First-principles data

Compound & Symmetry & System & Theory & Result & measured \\
\hline
WInO4 & Cmmm & +3% biaxial strain in the (001) plane & PET-MAD-S 1.6 (machine-learned potential) & volume per atom 12 Å3/atom & - \\
MnFe2Si & Fm-3m & +2.4% shear strain between [110] and [001] & LDA & magnetic moment per atom 0.8 μB/atom & unstrained MnFe2Si (L2_1, Fm-3m): saturation moment per atom 0.6 μB (5 K, bulk, prepared at 900 C) \\